Simulation summary

[AM05] Sn4Pb4Se5STe2 (Fmm2) (remark: doubtful: it includes the strain energy of another functional's geometry): energy of mixing ΔE_mix (reference states: Pb2Sn2S3Te and Pb2Sn2Se3Te, both in space group Pmm2) = -2.882 meV per atom
[r2SCAN+SOC] Cd3Mg2Se2Te3 (Cm), (010)-oriented surface, thickness t = 4.5 Å (remark: doubtful: it includes the strain energy of another functional's geometry): γ_surf = 0.3 J m-2
[r2SCAN+SOC] Al6Sr5 (P-6m2), La_Sr (14-fold site), substituted fraction x = 1/20: D(E) averaged from about 0.4 eV below to about 0.4 eV above EF = 0.537 states/eV per atom
[vdW-DF-C09] Pt5CaSb (P-1), neutral Ca_Pt (12-fold site), 42-atom cell, chemical potentials of the pure elements (remark: doubtful: it includes the strain energy of another functional's geometry): ΔEf = -2.0 eV
[DFT-HSE06] Ti2AgLi3K4S8 (P1): calculated VBM–CBM gap = 1.3 eV
[DFT-PBEsol] ZnLa2Si (P21/m), (010)-oriented surface, thickness t = 8.2 Å: D(E) averaged from about 0.2 eV below to about 0.2 eV above EF = 1.025 states/eV per atom
[DFT-r2SCAN] Al3PdMg3Ge2 (P-62m), (10-10)-oriented surface, thickness t = 5.8 Å: γ_surf = 1.0 J m-2
[DFT-PBEsol] Si2Se, neutral V_Si (next to 4 Si) in a sheet, 24 atoms/cell (remark: doubtful): ionisation energy = 5.0 eV